Simulation summary

1. cesium nickel protactinium sulfide CsNiPaS3 (P2_1/m): hybrid DFT (HSE06) calculated lowest direct bandgap 1.12 eV
2. LiBa2AlC4N8 (P2_12_12_1): DFT (r2SCAN) calculated lowest direct bandgap 4.70 eV
3. KBS2O8 (P4/ncc): hybrid DFT (HSE06) calculated lowest direct bandgap 8.53 eV, calculated electronic band gap E_g with SOC included 8.53 eV
4. LiNbP2O8 (C2/m): DFT (r2SCAN) calculated lowest direct bandgap 3.39 eV
5. C12H7Cl4NO2S (P-1): hybrid DFT (HSE06) calculated lowest direct bandgap 4.04 eV, calculated electronic band gap E_g with SOC included 4.00 eV
6. iron americium iodide FeAmI6 (C2/m): hybrid DFT (HSE06) calculated lowest direct bandgap 0.98 eV
7. K4OF2 (Pbam): DFT (r2SCAN) calculated lowest direct bandgap 2.35 eV
8. strontium silver titanium sulfide SrAg2TiS4 (I222): hybrid DFT (HSE06) calculated lowest direct bandgap 1.02 eV, calculated electronic band gap E_g with SOC included 1.02 eV
9. C26H24Cd2N6O14 (P-1): r2SCAN+rVV10 calculated lowest direct bandgap 2.30 eV
10. LiPF (P-3m1): hybrid DFT (HSE06) calculated lowest direct bandgap 3.03 eV, calculated electronic band gap E_g with SOC included 2.74 eV
11. C16H11NO2 (P-1): hybrid DFT (HSE06) calculated lowest direct bandgap 3.24 eV, calculated electronic band gap E_g with SOC included 3.11 eV
12. Ag3SbS4 (I-42m): hybrid DFT (HSE06) calculated lowest direct bandgap 1.16 eV, calculated electronic band gap E_g with SOC included 1.14 eV, calculated E_g^dir (with SOC) 1.14 eV
13. dibarium magnesium disilicate (P-42_1m): hybrid DFT (HSE06) calculated lowest direct bandgap 6.37 eV, calculated electronic band gap E_g with SOC included 6.27 eV [experiment: Ba2MgSi2O7 (phase not stated): band gap = 7.44 eV (approximate, host of Eu-doped phosphor, photoluminescence excitation)]
14. barium strontium zinc oxide BaSr2ZnO4 (Cmcm): hybrid DFT (HSE06) calculated lowest direct bandgap 4.37 eV, calculated electronic band gap E_g with SOC included 4.33 eV
15. silver zinc aluminum selenide AgZn2AlSe4 (I-42m): hybrid DFT (HSE06) calculated lowest direct bandgap 2.21 eV, calculated electronic band gap E_g with SOC included 2.15 eV
16. barium lanthanum gallium oxide BaLaGaO4 (P2_1/m): DFT (r2SCAN) calculated lowest direct bandgap 4.24 eV
17. potassium manganese hafnium telluride K2MnHf2Te6 (C2/m): hybrid DFT (HSE06) calculated lowest direct bandgap 1.14 eV, calculated electronic band gap E_g with SOC included 0.82 eV
18. C3H8N10O (P-1): hybrid DFT (HSE06) calculated lowest direct bandgap 5.26 eV, calculated electronic band gap E_g with SOC included 5.26 eV
19. potassium thallium palladium bromide KTlPdBr4 (Pmmm): hybrid DFT (HSE06) calculated lowest direct bandgap 2.06 eV, calculated electronic band gap E_g with SOC included 1.99 eV, calculated E_g^dir (with SOC) 2.04 eV
20. Sc2GeTe4 (C2/m): hybrid DFT (HSE06) calculated lowest direct bandgap 1.24 eV, calculated electronic band gap E_g with SOC included 0.66 eV, calculated E_g^dir (with SOC) 1.03 eV
21. barium copper osmium oxide Ba2CuOsO6 (I4/mmm): hybrid DFT (HSE06) calculated lowest direct bandgap 0.86 eV
22. manganese(IV) oxide (R-3m): r2SCAN+U+rVV10 calculated lowest direct bandgap 2.48 eV [experiment: MnO2 (pyrolusite, P42/mnm): band gap = 0.25 eV]
23. calcium nitride Ca3N4 (C2/m): hybrid DFT (HSE06) calculated lowest direct bandgap 0.47 eV, calculated electronic band gap E_g with SOC included 0.41 eV, calculated E_g^dir (with SOC) 0.47 eV
24. cadmium beryllium sulfide CdBeS2 (P-4m2): hybrid DFT (HSE06) calculated lowest direct bandgap 3.23 eV, calculated electronic band gap E_g with SOC included 3.21 eV
25. magnesium gold fluoride MgAu2F8 (P2_1/c): GW (G0W0 from r2SCAN) calculated lowest direct bandgap 6.17 eV, spectral weight of the quasiparticle peak at the VBM 0.79, quasiparticle renormalization factor Z at the CBM 0.81, calculated electronic band gap E_g with SOC included 6.01 eV, calculated E_g^dir (with SOC) 6.04 eV
26. MnFe2F8 (I-42m): hybrid DFT (HSE06) calculated lowest direct bandgap 3.48 eV
27. lead indium oxide PbIn2O5 (Cmcm): hybrid DFT (HSE06) calculated lowest direct bandgap 1.74 eV, calculated electronic band gap E_g with SOC included 1.58 eV, calculated E_g^dir (with SOC) 1.75 eV
28. Sb16Se21S3 (P-1): hybrid DFT (HSE06) calculated lowest direct bandgap 1.53 eV
29. C23H16S (P-1): hybrid DFT (HSE06) calculated lowest direct bandgap 3.04 eV, calculated electronic band gap E_g with SOC included 3.04 eV
30. BrF4·2HF (Pc): hybrid DFT (HSE06) calculated lowest direct bandgap 2.68 eV
31. CaPtZn4 intermetallic (F-43m): hybrid DFT (HSE06) calculated lowest direct bandgap 1.25 eV, calculated electronic band gap E_g with SOC included 0.21 eV, calculated E_g^dir (with SOC) 1.24 eV
32. magnesium nickel platinum oxide Mg3Ni3PtO8 (R-3m): hybrid DFT (HSE06) calculated lowest direct bandgap 4.33 eV, calculated electronic band gap E_g with SOC included 4.07 eV